| Crystal | Space group | Theory | Mean hole mass [mₑ] |
|---|---|---|---|
| CsPbI3 | Cmcm | r2SCAN+rVV10, averaged at 300 K | 0.59 |